Computed values

SevenNet-l3i5 (machine-learned potential) gives Ga3Ru2 [I4/mmm, no. 139] a shear modulus (Hill average) of 23.68 GPa, a Young's modulus (Hill average) of 67.73 GPa, an elastic constant C11 of 176.4 GPa, an elastic constant C12 of 160.7 GPa, an elastic constant C13 of 133.4 GPa and an elastic constant C33 of 255.4 GPa.

PET-OMat-S (machine-learned potential) predicts that V2Hf3CN4 [P3m1, no. 156] has a shear modulus (Hill average) of 143.0 GPa, a Young's modulus (Hill average) of 362.6 GPa, an elastic constant C11 of 467.2 GPa, an elastic constant C12 of 131.1 GPa, an elastic constant C13 of 136.6 GPa and an elastic constant C33 of 621.5 GPa.

PET-OMAD-S (machine-learned potential) gives Ag4ScY3 [Im-3m, no. 229] a shear modulus (Hill average) of 27.81 GPa, a Young's modulus (Hill average) of 73.84 GPa, a highest zone-centre vibration of the computed cell of 167.2 cm⁻¹, an energy of mixing from YAg and ScAg in the Pm-3m structure of 17.61 meV/atom, a Poisson's ratio (Hill average) of 0.328 and a longitudinal speed of sound in a polycrystal of 3.941 km/s.

MACE-MPA-0 (machine-learned potential) gives SnSr3Li4SiN6 [Cm, no. 8] a shear modulus (Hill average) of 41.87 GPa, a Young's modulus (Hill average) of 105.8 GPa, a Poisson's ratio (Hill average) of 0.264, a longitudinal speed of sound in a polycrystal of 5.559 km/s, a transverse speed of sound in a polycrystal of 3.148 km/s and an elastic Debye temperature of 436.0 K.

Stillinger-Weber (force field) gives HgZn2CdSe3Te [Cm, no. 8] a shear modulus (Hill average) of 26.26 GPa, a Young's modulus (Hill average) of 68.76 GPa, a highest zone-centre vibration of the computed cell of 307.5 cm⁻¹, an energy of mixing from CdZn3Se3Te and CdHg3Se3Te in the Cm structure of -1.568 meV/atom, a Poisson's ratio (Hill average) of 0.309 and a longitudinal speed of sound in a polycrystal of 3.889 km/s.

SevenNet-l3i5+D3(BJ) (machine-learned potential) gives TaOBr2I [C2/m, no. 12] a shear modulus (Hill average) of 10.74 GPa, a Young's modulus (Hill average) of 27.86 GPa, a highest zone-centre vibration of the computed cell of 404.7 cm⁻¹ and a Poisson's ratio (Hill average) of 0.298.

PET-OMat-S (machine-learned potential) gives Ga2ZnSSe3 [P1, no. 1] a shear modulus (Hill average) of 25.44 GPa, a Young's modulus (Hill average) of 62.44 GPa, a Poisson's ratio (Hill average) of 0.227, a longitudinal speed of sound in a polycrystal of 3.945 km/s, a transverse speed of sound in a polycrystal of 2.343 km/s and an elastic Debye temperature of 266.8 K.

MACE-MPA-0 (machine-learned potential) gives Ni2Pd7 [Fmmm] a shear modulus (Hill average) of 57.98 GPa, a Young's modulus (Hill average) of 155.1 GPa, a highest zone-centre vibration of the computed cell of 202.7 cm⁻¹, a Poisson's ratio (Hill average) of 0.337, a longitudinal speed of sound in a polycrystal of 4.642 km/s and a transverse speed of sound in a polycrystal of 2.300 km/s.

PET-MAD-S 1.6 (machine-learned potential) gives Ti3Mo3Au2 [R32] a shear modulus (Hill average) of 76.01 GPa, a Young's modulus (Hill average) of 199.6 GPa, an elastic constant C11 of 291.5 GPa, an elastic constant C12 of 134.7 GPa, an elastic constant C13 of 125.0 GPa and an elastic constant C33 of 251.5 GPa.

MACE-MPA-0 (machine-learned potential) gives Cu5W [R32, no. 155] a shear modulus (Hill average) of 53.58 GPa, a Young's modulus (Hill average) of 146.5 GPa, an elastic constant C11 of 281.6 GPa, an elastic constant C12 of 174.7 GPa, an elastic constant C13 of 120.4 GPa and an elastic constant C33 of 269.7 GPa.

PBEsol gives PbHf2Ba3O9 [P-3m1, no. 164] a shear modulus (Hill average) of 88.22 GPa, a Young's modulus (Hill average) of 221.9 GPa, an elastic constant C11 of 267.2 GPa, an elastic constant C12 of 91.57 GPa and an elastic constant C13 of 98.93 GPa.

EAM (force field) predicts that Ag2CuTa4 [Cmmm, no. 65] has a shear modulus (Hill average) of 39.78 GPa, a Young's modulus (Hill average) of 109.8 GPa, a Poisson's ratio (Hill average) of 0.380, a longitudinal speed of sound in a polycrystal of 3.880 km/s, a transverse speed of sound in a polycrystal of 1.708 km/s and an elastic Debye temperature of 221.3 K.

PET-OMat-S (machine-learned potential) predicts that CuHgCdMgO4 [Cm, no. 8] has a shear modulus (Hill average) of 21.92 GPa, a Young's modulus (Hill average) of 60.19 GPa, a Poisson's ratio (Hill average) of 0.373, a longitudinal speed of sound in a polycrystal of 3.976 km/s, a transverse speed of sound in a polycrystal of 1.790 km/s and an elastic Debye temperature of 248.8 K.

SevenNet-l3i5 (machine-learned potential) gives Ni4Cs2Se3S [Amm2, no. 38] (remark: doubtful: it relaxed to a cell whose proportions differ from the given one's by over 8%) a shear modulus (Hill average) of 13.00 GPa, a Young's modulus (Hill average) of 34.69 GPa, a Poisson's ratio (Hill average) of 0.334, a longitudinal speed of sound in a polycrystal of 3.097 km/s, a transverse speed of sound in a polycrystal of 1.545 km/s and an elastic Debye temperature of 180.2 K.

PET-OMat-S (machine-learned potential) predicts that La2Sr [I4/mmm, no. 139] has a shear modulus (Hill average) of 9.99 GPa, a Young's modulus (Hill average) of 25.53 GPa, an elastic constant C11 of 38.04 GPa, an elastic constant C12 of 5.35 GPa, an elastic constant C13 of 14.42 GPa and an elastic constant C33 of 27.57 GPa.

SevenNet-0 (machine-learned potential) predicts that Au2SrBaSi4P6 [Pm, no. 6] has a shear modulus (Hill average) of 10.11 GPa, a Young's modulus (Hill average) of 27.45 GPa, a highest zone-centre vibration of the computed cell of 474.6 cm⁻¹, an energy of mixing from BaAuSi2P3 and SrAuSi2P3 in the P21/m structure of 2.225 meV/atom, a Poisson's ratio (Hill average) of 0.357 and a longitudinal speed of sound in a polycrystal of 3.158 km/s.